Calculated properties

Crystal & Symmetry & System & Method & Remark & Result \\
\hline
ordered Mg0.5Zn0.5Se & P-4m2 & Zn-site As, chemically ordered alloy & HSE06 & - & most positive thermodynamically stable charge state 2 e; lowest stable net charge -1 e \\
rock-salt lead sulphide & - & Pb-site In & HSE06 & a charge may not be stable; a further charge may be stable; this method missed its lab check & most positive thermodynamically stable charge state 1 e; lowest stable net charge -1 e \\
ordered In0.25Al0.75As & P-43m & As-site B, chemically ordered alloy & r2SCAN with HSE06 band edges & - & most positive thermodynamically stable charge state 0.00 e; lowest stable net charge -2 e \\
LiNbO3-type lithium metatantalate & - & Ta-site Gd & HSE06 & a charge may not be stable & most positive thermodynamically stable charge state 4 e \\
ordered Mg0.5Zn0.5O & Pmc21 & Co at an interstitial site, chemically ordered alloy & HSE06 & a lower state may be missing; a further charge may be stable; this method missed its lab check & most positive thermodynamically stable charge state 2 e; lowest stable net charge 0.00 e \\
InAlP2 & P-4m2 & W on Al's site & DD-RSH-CAM & a charge may not be stable & most positive thermodynamically stable charge state 2 e \\
ordered Mg0.75Cd0.25Te & P-43m & Cd-site Sc, chemically ordered alloy & r2SCAN+rVV10 with HSE06 band edges & a further charge may be stable; this method missed its lab check & most positive thermodynamically stable charge state 1 e; lowest stable net charge 0.00 e \\
zinc-blende aluminium phosphide & F-43m & Al-site vanadium & HSE06 & a charge may not be stable; this method missed its lab check & most positive thermodynamically stable charge state 1 e \\